Simulation summary

We ran RS-DDH on C₆H₆AlIO₂ (P1̄) and found that its calculated band gap is 5.4 eV.

When LaCuGe (P6̄m2) (biaxial ε∥ = +0.75%, (0001) plane) is calculated with MACE-MPA-0 (machine-learned potential), the lowest optical phonon at the zone centre (negative if imaginary) is 91.90 cm⁻¹.